S-doped InSb (F-43m, 4.5×10²⁰ cm⁻³, 3.12% of Sb sites substituted) (neutral dopants in a periodic supercell, lattice constants fixed at the undoped r2SCAN+rVV10 values, without SOC) was studied in TASK on r²SCAN geometries (remark: not checked against measurements), where its folding-corrected band slope dE/dk at the Fermi surface relative to the undoped band's equals 0.88, its spectral weight of the unfolded band at the Fermi surface equals 79 %, its fraction of the band's weight on sulfur at the Fermi surface equals 4.0 % and its Fermi-surface band character from the original atom on the dopant site, before substitution equals 1.6 %.

Within LAK on r²SCAN geometries, ZnO (P63mc) with Lu on 1.39% of the Zn sites (5.9×10²⁰ cm⁻³) (periodic array of neutral dopants, at the undoped r2SCAN lattice, no spin-orbit coupling) (remark: not checked against measurements) is found to have a folding-corrected band slope dE/dk at the Fermi surface relative to the undoped band's of 1, a spectral weight of the unfolded band at the Fermi surface of 99 %, a fraction of the band's weight on lutetium at the Fermi surface of 0.8 % and a Fermi-surface band character from the original atom on the dopant site, before substitution of 0.7 %.

Re-doped 2H-MoTe<sub>2</sub> (P63/mmc) with 2% of Mo sites substituted (2.6×10²⁰ cm⁻³) (bulk, neutral dopants in a periodic supercell, pristine r2SCAN+rVV10 lattice constants, C2v site symmetry, SOC neglected) was studied in LAK on r²SCAN+rVV10 geometries (remark: not checked against measurements; another form is close in energy, and other methods may prefer it), where its conduction-band velocity normalised to the undoped value, after correction for supercell folding, at the energy to which one electron per dopant would fill the band equals 0.98, its Bloch spectral weight of the unfolded CB where E<sub>F</sub> would lie if each dopant donated one electron equals 96 %, its contribution of rhenium orbitals to the conduction band at the hypothetical Fermi surface for one electron per dopant equals 1.7 % and its conduction-band character from the original atom on the dopant site before substitution, at the one-electron-per-dopant Fermi level equals 1.5 %.

Within HSE06 on r²SCAN geometries, Ce-doped InGaZnO<sub>4</sub> (R3m, 11.1% of Zn sites substituted, 1.4×10²¹ cm⁻³) (crystal with separate Ga and Zn layers, neutral dopants in a periodic supercell, undoped r2SCAN lattice parameters, without SOC) (remark: not checked against measurements) is found to have a folding-corrected band slope dE/dk at the Fermi surface relative to the undoped band's of 1.01, a spectral weight of the unfolded band at the Fermi surface of 95 %, a fraction of the band's weight on cerium at the Fermi surface of 1.1 % and a Fermi-surface band character from the original atom on the dopant site, before substitution of 0.9 %.